Simulation summary

| Compound | Case | Theory | Remark | Gibbs energy of the eighth transition state relative to the separated reactants (Si-N breaks, 25 °C) [kJ/mol] | Gibbs energy of the product complex relative to the separated reactants (25 °C) [kJ/mol] |
|---|---|---|---|---|---|
| combined attack of HF(aq) and H3O⁺(aq) that cleaves the Si–N bond in silicon nitride modeled as the cluster Si(NH2)3-NHSi(OH)3 | associative route in 1 M pre-associated etchant with 3 extra explicit solvent waters | LC-ωPBE-D3(BJ)/SMD//B3LYP-D4 | this method missed its lab check | -106.0 | -192.4 |